{"formula": "In3Ga5Se5S3", "sg": "P3m1", "case": "+1.5% biaxial strain in the (0001) plane", "xc": "r²SCAN+D3(BJ)", "lattice strain perpendicular to the (0001) planes [%]": -0.987}
{"formula": "Ta3NbO10", "sg": "Cm", "case": "-1.6% biaxial strain in the (001) plane", "xc": "evGW@r²SCAN", "computed minimum direct energy gap [eV]": 4.608}
{"formula": "Sn3Mg4", "sg": "Immm", "xc": "r²SCAN+SOC", "remark": "doubtful: it includes the strain energy of another functional's geometry", "formation energy from the elements [eV per atom]": -0.08}
{"formula": "MnAg2SeO6", "sg": "R3", "xc": "SevenNet-0+D3(BJ) (machine-learned potential)", "V/N [A^3/atom]": 12.2}
{"formula": "Al2CdO4", "sg": "P2_1/m", "case": "under biaxial strain of -1% in the (001) plane", "xc": "PBEsol", "conduction-band effective mass [m₀]": 0.34}
{"formula": "MgPb3S4", "sg": "P4/mmm", "case": "under biaxial strain of +1% in the (001) plane", "xc": "MACE-MPA-0 (machine-learned potential)", "V/N [A^3/atom]": 25.7}
{"formula": "Sn2Rh", "sg": "I4/mcm", "case": "under biaxial strain of +2% in the (110) plane", "xc": "r2SCAN", "unit-cell edge length a [Å]": 6.453, "unit-cell parameter c [Å]": 5.842, "density [g/cc]": 9.297, "average nearest-neighbor distance ⟨d_NN⟩ [Å]": 2.814, "distance from tin to the closest atom in its first coordination shell [Å]": 2.797, "longest Sn bond length in the first coordination shell [Å]": 3.602, "observed": "unstrained Sn2Rh (CoGe2 type): density 9.39 g/cm³ (low-temperature form); unstrained Sn2Rh (high-temperature form, CuAl2 type (C16), I4/mcm): a = 6.412, c = 5.655 Å (X-ray diffraction)"}
{"formula": "SbICl6", "sg": "P-42_1m", "xc": "rev-vdW-DF2", "remark": "doubtful", "orientationally averaged effective hole mass (harmonic average) [m₀]": 3.862}